First-principles data

ZrRhPtCu (space group Pmmm); r²SCAN; absorption cross section per unit volume of a small sphere in water from 400 to 700 nm: 7.0 μm²/μm³; absorption cross section per unit volume of a small sphere in water from 700 to 1350 nm: 1.8 μm²/μm³